First-principles data

Co2SnSb(11-22) (space group P-6m2)
functional: r2SCAN
r2SCAN energy change on adsorption of H2 without dissociation: -0.28 eV

LaY2S4 (space group Cmcm), (001) surface
functional: r2SCAN
r2SCAN energy change on adsorption of H2 without dissociation: -0.15 eV

Sc7AlO12(21-31) (space group R-3)
functional: r2SCAN
r2SCAN energy change on adsorption of H2 without dissociation: -0.23 eV

LiNiSn(11-20) (space group P63/mmc)
functional: r2SCAN
r2SCAN energy change on adsorption of H2 without dissociation: -0.10 eV

MnRh2Ga2Al2 (space group R-3m), (01-15) surface
functional: r2SCAN
r2SCAN energy change on adsorption of H2 without dissociation: -0.37 eV

Ti5Si4(110) (space group P41212)
functional: r2SCAN
r2SCAN energy change on adsorption of H2 without dissociation: -0.35 eV

Bi2Ni9S8 (space group P4/mmm), (201) surface
functional: r2SCAN
r2SCAN energy change on adsorption of H2 without dissociation: -0.07 eV

Rh3PdIn4(101) (space group I4/mmm)
functional: r2SCAN
r2SCAN energy change on adsorption of H2 without dissociation: -0.24 eV

Ba8Bi2O11(100) (space group P21/c)
functional: r2SCAN
r2SCAN energy change on adsorption of H2 without dissociation: -0.09 eV

LiPd2ScTe2(110) (space group I-42d)
functional: r2SCAN
r2SCAN energy change on adsorption of H2 without dissociation: -0.22 eV

Mn2CrSbO6(10-2) (space group P21)
functional: r2SCAN
r2SCAN energy change on adsorption of H2 without dissociation: -0.28 eV